Q: What does rev-vdW-DF2 give for the transfer of one hydrogen atom from adsorbed AlH(N(CH3)3) to the Al/Ni-terminated NiAl(110) surface (leaving adsorbed Al(N(CH3)3))?
A: The Al–H distance in the transition state, breaking bond is 2.52 Å, the magnitude of the TS imaginary frequency with the slab atoms held fixed is 422 1/cm, the net atomic Bader charges summed over the adsorbate in the transition state is 0.57 e and the zero-point energy contribution to the forward activation barrier is -0.05 eV.

Task: estimate the PBEsol on r²SCAN+rVV10 geometries result for Be-doped rock-salt MgO (4 Be replacing Mg in 16 formula units) (one quasi-random cell, (001) film clamped to the lattice of NbN, space group P1, pseudocubic axes a ≤ b) (remark: not checked against measurements; the rock-salt cell is far from its ideal form).
Answer: mean Born effective charge Z*_aa of O -1.93 e, site-averaged b-axis Born effective charge of oxygen -1.94 e and mean Born effective charge Z*_cc of O -1.92 e